Task: estimate the r2SCAN+rVV10 result for the etch step F2(g) → F (on the site's neighbour Si) + F (on the site's own Si), with the surface's Si-Si parted (the first reaction of F2 near the Si-Si back bond of (*Si)(*SiH)SiF2; once the site has reacted with 1 HF) on hydrogen-terminated silicon (110) with one Si-H bond per top-layer atom (1.25 nm² cell).
Answer: change in surface-normal dipole per cell with products adsorbed vs. the pre-reaction surface (outward positive) -0.08 e Å